Simulation summary

Crystal & System & Method & Remark & Result \\
\hline
biaxially strained H-covered Si(001)-(2×1), ε = −3.0% & reaction GeH4(g) + H* → GeH3* + H2(g) (exchange with a surface group; the two bonds swap partners) at a surface Si atom, 2.22 nm² slab cell & transition-state theory on ωB97M-V//r2SCAN+rVV10 & not checked against measurements; a lower path may exist & lg(r/s⁻¹) per free surface site, gas → TS, 1 Torr, 400 °C -17.0; lg(r/s⁻¹) per free surface site, gas → TS, 1 Torr, 600 °C -12.2; lg(r/s⁻¹) per free surface site, gas → TS, 1 Torr, 800 °C -9.1; lg(r/s⁻¹) per free surface site, gas → TS, 1 Torr, 1000 °C -7.0; log₁₀ of the first-order rate constant for reaction from the adsorbed state, in s⁻¹, at 400 °C -9.4 \\
bare silicon (001) wafer surface, 2×1 reconstructed & reaction H2O(g) → OH* + H* (dissociative adsorption) at neighbouring atoms of two dimers in one row (bare Ge and bare Ge), 2.36 nm² slab cell & transition-state theory on rev-vdW-DF2//r2SCAN+rVV10 & r2SCAN+rVV10 missed its lab check on barriers; a state with two lone dangling bonds may have a lower, spin-polarized form & lg(r/s⁻¹) per free surface site, gas → TS, 1 Torr, 400 °C 0.6; lg(r/s⁻¹) per free surface site, gas → TS, 1 Torr, 600 °C 1.0; lg(r/s⁻¹) per free surface site, gas → TS, 1 Torr, 800 °C 1.3; lg(r/s⁻¹) per free surface site, gas → TS, 1 Torr, 1000 °C 1.5 \\
α-cristobalite SiO₂(101) surface with a coverage of 4.9 F/nm² & etch step (*O)3SiF + HCl(g) → (*O)2SiClF + *OH (HCl breaking the Si-O back bond), periodic slab with a lateral area of 1.63 nm² & transition-state theory on RPBE//r2SCAN+rVV10 & r2SCAN+rVV10 missed its lab check on barriers & common logarithm of the rate in s⁻¹ per empty site for crossing the barrier from the gas at 1 Torr and 25 °C -25.7; common logarithm of the rate in s⁻¹ per empty site for crossing the barrier from the gas at 1 Torr and 250 °C -13.7; common logarithm of the rate in s⁻¹ per empty site for crossing the barrier from the gas at 1 Torr and 600 °C -7.2 \\